Hf2Co4Ga3 (C2/m)
functional: r2SCAN
remark: metallic, and in good metals electrons carry most of the heat
bulk over shear modulus: 2.09
longitudinal sound speed: 4.80 km/s
transverse sound speed: 2.59 km/s
mean sound speed: 2.90 km/s
Debye temperature: 358 K
minimum lattice thermal conductivity: 0.96 W/(m K)

orthorhombic WErC2 (No. 62)
functional: r2SCAN
remark: metallic, and in good metals electrons carry most of the heat
bulk over shear modulus: 1.75
longitudinal sound speed: 5.67 km/s
transverse sound speed: 3.23 km/s
mean sound speed: 3.59 km/s
Debye temperature: 458 K
minimum lattice thermal conductivity: 1.2 W/(m K)

monoclinic NbTi5C3 (No. 12)
functional: r2SCAN
remark: metallic, and in good metals electrons carry most of the heat
bulk over shear modulus: 1.70
longitudinal sound speed: 8.42 km/s
transverse sound speed: 4.83 km/s
mean sound speed: 5.37 km/s
Debye temperature: 674 K
minimum lattice thermal conductivity: 1.8 W/(m K)

hexagonal Ti4AuN3 (No. 194)
functional: r2SCAN
remark: metallic, and in good metals electrons carry most of the heat
bulk over shear modulus: 2.00
longitudinal sound speed: 6.99 km/s
transverse sound speed: 3.83 km/s
mean sound speed: 4.27 km/s
Debye temperature: 565 K
minimum lattice thermal conductivity: 1.6 W/(m K)

tetragonal PtSe (No. 131)
functional: r2SCAN
bulk over shear modulus: 4.67
longitudinal sound speed: 3.80 km/s
transverse sound speed: 1.55 km/s
mean sound speed: 1.76 km/s
Debye temperature: 188 K
minimum lattice thermal conductivity: 0.49 W/(m K)

cubic GaIrRuMn (No. 216)
functional: r2SCAN
remark: metallic, and in good metals electrons carry most of the heat
bulk over shear modulus: 1.89
longitudinal sound speed: 5.56 km/s
transverse sound speed: 3.10 km/s
mean sound speed: 3.45 km/s
Debye temperature: 431 K
minimum lattice thermal conductivity: 1.2 W/(m K)

trigonal SnCoZnF6 (No. 149)
functional: r²SCAN+U
bulk over shear modulus: 3.41
longitudinal sound speed: 4.78 km/s
transverse sound speed: 2.20 km/s
mean sound speed: 2.48 km/s
Debye temperature: 305 K
minimum lattice thermal conductivity: 0.88 W/(m K)

orthorhombic Al2CoSc (No. 63)
functional: r2SCAN
remark: metallic, and in good metals electrons carry most of the heat
bulk over shear modulus: 1.92
longitudinal sound speed: 6.80 km/s
transverse sound speed: 3.77 km/s
mean sound speed: 4.20 km/s
Debye temperature: 499 K
minimum lattice thermal conductivity: 1.3 W/(m K)

tetragonal BiLa4Te3 (No. 139)
functional: r²SCAN+rVV10
remark: metallic, and in good metals electrons carry most of the heat
bulk over shear modulus: 2.08
longitudinal sound speed: 3.73 km/s
transverse sound speed: 2.02 km/s
mean sound speed: 2.26 km/s
Debye temperature: 207 K
minimum lattice thermal conductivity: 0.41 W/(m K)

tetragonal GaIr2LaGe (No. 129)
functional: r2SCAN
remark: metallic, and in good metals electrons carry most of the heat
bulk over shear modulus: 3.26
longitudinal sound speed: 4.30 km/s
transverse sound speed: 2.00 km/s
mean sound speed: 2.26 km/s
Debye temperature: 253 K
minimum lattice thermal conductivity: 0.66 W/(m K)

monoclinic Pt6CoW (No. 12)
functional: r2SCAN
remark: metallic, and in good metals electrons carry most of the heat
bulk over shear modulus: 2.65
longitudinal sound speed: 4.52 km/s
transverse sound speed: 2.26 km/s
mean sound speed: 2.54 km/s
Debye temperature: 307 K
minimum lattice thermal conductivity: 0.83 W/(m K)

monoclinic Sn2FeY2 (No. 12)
functional: r2SCAN
remark: metallic, and in good metals electrons carry most of the heat
bulk over shear modulus: 1.77
longitudinal sound speed: 4.51 km/s
transverse sound speed: 2.56 km/s
mean sound speed: 2.84 km/s
Debye temperature: 293 K
minimum lattice thermal conductivity: 0.64 W/(m K)

orthorhombic CaTi2O10P2 (No. 43)
functional: r2SCAN
bulk over shear modulus: 1.71
longitudinal sound speed: 7.85 km/s
transverse sound speed: 4.50 km/s
mean sound speed: 5.00 km/s
Debye temperature: 661 K
minimum lattice thermal conductivity: 1.9 W/(m K)

CsNdP4O12 (P21)
functional: r2SCAN
bulk over shear modulus: 1.77
longitudinal sound speed: 5.10 km/s
transverse sound speed: 2.89 km/s
mean sound speed: 3.22 km/s
Debye temperature: 380 K
minimum lattice thermal conductivity: 0.95 W/(m K)

tetragonal In4RuY5 (No. 123)
functional: r2SCAN
remark: metallic, and in good metals electrons carry most of the heat
bulk over shear modulus: 3.26
longitudinal sound speed: 3.83 km/s
transverse sound speed: 1.79 km/s
mean sound speed: 2.01 km/s
Debye temperature: 204 K
minimum lattice thermal conductivity: 0.48 W/(m K)

BaCa2In6O12 (P-6)
functional: r2SCAN
bulk over shear modulus: 2.24
longitudinal sound speed: 6.02 km/s
transverse sound speed: 3.18 km/s
mean sound speed: 3.56 km/s
Debye temperature: 448 K
minimum lattice thermal conductivity: 1.2 W/(m K)